| compound | symmetry | theory | wavelength at the reflectance minimum [nm] | reflectance at the dip minimum [%] |
|---|---|---|---|---|
| Ba2Au6GaGe | Immm | r²SCAN | 440 | 40 |
| HfTiBiP | No. 164 | r²SCAN | 560 | 45 |